Simulation summary

CuAl₂ (space group I4/mcm, tetragonal), Clᵢ center by PBEsol + defect scattering theory (remark: not checked against measurements) => Tr(Δρ0)/(3c) (c → 0) 12.1 μΩ cm per at.%
H atom transfer from adsorbed SiH₂I₂ to the Si-terminated TaSi₂(10-12) surface, leaving SiHI₂* by optB88-vdW//rev-vdW-DF2 (remark: not checked against measurements) => reaction energy with each species adsorbed separately -0.41 eV
the gas-phase dissociation RuHCl3 → RuCl3 + H by CCSD(T)//ωB97X-D3(BJ) (remark: not checked against measurements; some of this molecule's thresholds have a large triples correction; a ground state's spin is unsure) => BDE(0 K) 2.38 eV
Si-terminated NbSi₂(10-12) with an adlayer of (CH₃)₃CN, simulation cell of 2.05 nm² in the surface plane by optB88-vdW//rev-vdW-DF2 (remark: not checked against measurements; lies above a mixture of thinner and denser layers in rev-vdW-DF2) => adlayer energy of formation normalized per adsorbate, 3.4 adsorbates per nm², reference gases CH₄, NH₃ and H₂ 1.88 eV
elementary step MoO₂* + * → MoO* + O* on Mo(321) by rev-vdW-DF2 (remark: this method puts whole depositions too far uphill) => reaction energy with each species adsorbed separately 0.12 eV
gaseous TeOCl2, name: dichlorooxotellurium by ωB97M-V without VV10//ωB97X-D3(BJ) => μ_tot 3.40 D
anatase TiO2 with 1 Ba for Ti and 2 Ta for Ti in 8 formula units, lowest arrangement found, stress-free by HSE06 on r2SCAN+rVV10 geometries (remark: the same calculation in r2SCAN+rVV10 missed its lab check; the rutile cell is probably only metastable; the rutile cell is partly reconstructed; these methods wrongly put other TiO2 phases below rutile) => E_rel (rutile reference) -143.2 meV per formula unit
CoAl (space group Pm-3m, cubic), free-standing 1.2 nm thick (110) film, 6-atomic-layer slab, ordered H adsorption on the top side at a coverage of 8.9 × 10¹⁴ atoms/cm², conduction along [1-10] at 300 K by DFT (PBEsol) (remark: not checked against measurements) => width-normalized ballistic conductance 6.51 G₀/nm, area-specific ballistic conductance G_bal/A 0.421 ×10¹⁵ S/m², ratio of ballistic conductance per cross-sectional area to that of the bulk 0.966, (σ/τ)/(σ/τ)_bulk at equal constant τ 0.796, ballistic conductance normalized to the clean-film value in the same crystallographic direction 0.997
interstitial B at the Al₃Sc(111)/Ti(0001) coincidence interface, 0.87 nm² of interface per solute atom, supercell with 1:4 surface cells, rotation angle 0°, in-plane strains in Ti of -1.6% and -1.6% by DFT (PBEsol) (remark: not checked against measurements; an idealized interface, with no sites tried inside the Ti) => ΔE_seg for the preferred segregation site, vs an interstitial site in bulk Al₃Sc (<0 = bound) -1.22 eV
H-covered Si(001)-2×1, calculated in a cell of four dimers, reaction H* + H* → H2(g) (recombinative desorption) at the two atoms of one dimer (Si-H and Si-H), 1.18 nm² cell by transition-state theory on r2SCAN+rVV10 (remark: this method missed its lab check on barriers) => log10 of the rate coefficient for crossing the barrier, in s⁻¹, at 400 °C -6.2, log10 of the rate coefficient for crossing the barrier, in s⁻¹, at 600 °C -1.7, log10 of the rate coefficient for crossing the barrier, in s⁻¹, at 800 °C 1.1, log10 of the rate coefficient for crossing the barrier, in s⁻¹, at 1000 °C 3.1
HBr adsorbed on α-cristobalite SiO2(101) with 4.9 F per nm², coverage 0.61 per nm², intact by r2SCAN+rVV10 => shortest nonbonded H···F distance between adsorbate H and surface F 2.43 Å, largest change in d(Br–H) from the free to the adsorbed molecule 0.003 Å
aqueous cleavage of the Ge-N bond of Ge(OH)3-NHGeH3 (a cluster model of germanium oxynitride) by HF, associative pathway, 3 additional explicit waters, etchant concentration 1 mol/L by ωB97M-V/SMD//B3LYP-D4 (remark: this method missed its lab check) => electronic complexation energy (reactant complex minus separated reactants) -67.5 kJ mol⁻¹, electronic energy of the first transition state (Ge-F bond formation) relative to the separated reactants -56.2 kJ mol⁻¹, E_elec rel. to isolated reactants (INT, adduct) -107.2 kJ mol⁻¹, electronic energy of TS2 (Ge-N bond cleavage) relative to the separated reactants -57.2 kJ mol⁻¹, electronic energy ΔE of the product complex referenced to the free reactants -115.0 kJ mol⁻¹
SiF₂N(CH₃)₂* -> SiFN(CH₃)₂* + F* on δ-Ni₂Si(100) with Ni termination, in the b < a < c setting by rev-vdW-DF2 => r(Si···F) of the scissile bond in the transition structure 2.31 Å, ν‡ (magnitude of the imaginary frequency, fixed slab) 157 cm-1, net adsorbate charge at the transition state from Bader analysis -0.48 e, ZPE correction to Ea,fwd -0.03 eV
bare W(110), reaction HfCp2Me2 → Hf(C5H5)2Me* + Me* (HfCp2Me2 = bis(cyclopentadienyl)dimethylhafnium) at a full inhibitor layer of acetylacetone (enol) (bound by Hacac → C5H7O2* + ½ H2; 2.7 per nm²), 1.48 nm² cell by r2SCAN+rVV10 (remark: not checked against measurements; a product has no bond to the surface, and might desorb; other bonds change too; the inhibitors move aside, over an unknown barrier) => energy change of reaction from isolated reactants to adsorbed products 0.20 eV
amorphous InGaZnO₄, In atom (neighbours O at 2.05, 2.11, 2.12, 2.27 and 2.33 Å; nearest metal Zn at 3.10 Å; 2.47 Å from the defect) at interstitial H (charge 0; as H on metal; nearest metals Zn at 1.8 Å, Zn at 2.4 Å, Ga at 2.4 Å, In at 2.5 Å and In at 2.9 Å) by HSE06 on r2SCAN geometries (remark: a learned potential made the glass; this method's Ga and In couplings were 30 to 70% too small in two measured radicals; the isotropic part lacks core polarization; this form is never the stable one in HSE06) => Fermi contact term for ¹¹⁵In -96.0 MHz, ¹¹⁵In HFCC (smallest-magnitude principal component) -89.0 MHz, ¹¹⁵In hyperfine interaction along the principal axis of second-strongest coupling -99.0 MHz, largest-magnitude eigenvalue of the In-115 hyperfine matrix -101 MHz
β-Ga2O3 (space group C2/m), Si on Ga's site next to interstitial H, charge 0, at a 4-fold site of Ga, C1 symmetry, local vibrational mode: the highest of 5, mainly a stretch of Si-H by DFT (r2SCAN) (remark: rough, as the stretch pulls hard on its neighbours) => Δω_harm (H→D at the defect) -543.8 cm-1, harmonic H/D frequency ratio with the defect's H replaced by D 1.394
amorphous Ga-Zn-O with Ga:Zn = 5:1, Zn atom (neighbours O at 1.90, 1.94, 1.97 and 1.98 Å; nearest metal Zn at 2.81 Å), pristine, quenched model 1 by DFT (r2SCAN) (remark: not checked against measurements; a learned potential made the glass) => initial-state ΔBE(Zn 1s) vs. the Zn mean in the defect-free film -0.48 eV
gaseous PI3, name: phosphorus triiodide by B2GP-PLYP-D3(BJ)//ωB97X-D3(BJ) (remark: not checked against measurements) => adiabatic ionisation potential (AIP) 8.58 eV, vertical electron affinity 1.10 eV, adiabatic electron affinity 1.99 eV, anion VDE 2.95 eV
B31 NiSi, vacancy-assisted diffusion of substitutional Ag on Ni sites, path: the lowest for long-range travel by DFT (r2SCAN) (remark: a rival form or path lies close; not checked against measurements) => ΔVm (> 0 if the migration barrier rises under compression) 4.8 Å^3, dE_m/dε for in-plane biaxial strain, (001) plane (ε > 0 in tension) -20 meV/%, strain sensitivity of the diffusion (migration) barrier, ∂Em/∂ε, uniaxial stress along [100], tension positive 13 meV/%
single gas-phase pair of neutral N atoms, lowest state found, referenced to the free atoms by scalar-relativistic PBE0 (remark: not checked against measurements) => interatomic potential at 0.6 Å 63.17 eV, interatomic potential at 0.7 Å 23.91 eV, interatomic potential at 0.8 Å 4.096 eV, interatomic potential at 0.9 Å -5.259 eV, interatomic potential at 1 Å -8.999 eV
Y–Cs pair (neutral atoms, isolated), for the lowest-energy unrestricted determinant found by scalar-relativistic ωB97M-V (remark: unlike r2SCAN's) => N↑ − N↓ at 0.6 Å separation 2, N↑ − N↓ at 1.3 Å separation 4, N↑ − N↓ at 1.4 Å separation 2, N↑ − N↓ at 1.5 Å separation 2, N↑ − N↓ at 1.6 Å separation 2
electron-impact dissociative attachment of InCl(NH₂) gas forming In(NH₂) and Cl⁻ by B2GP-PLYP-D3(BJ)//ωB97X-D3(BJ) (remark: not checked against measurements) => 0 K thermochemical limit for the reaction -1.33 eV
fcc Ir(111) / melt-quenched Ti₂ON (≈ 10 Å) / fcc Ir(111) trilayer, lowest in energy of 3 small cells sampled, bottom-to-top listing, close-packed rows in parallel, both electrodes aligned by DFT (r2SCAN) (remark: a learned potential made the glass) => Bader charge per area on the lower Ir (positive = electron loss) -6.1 e/nm², Bader charge per area on the Ti₂ON (positive = electron deficit) 12.2 e/nm², net Bader charge of the upper Ir normalised to interface area -6.1 e/nm²
C (space group Fd-3m, cubic), Mnᵢ center, defect charge +1, carrier-phonon scattering not included by r2SCAN + T-matrix and Boltzmann transport (remark: this method missed its lab check on dopants that give free carriers; rough, as it's largely extrapolated to long waves; rough, as a distortion around the defect is nearly unstable) => 300 K lattice thermal conductivity at a defect density of 1E21 cm-3 88.7 W/(m·K)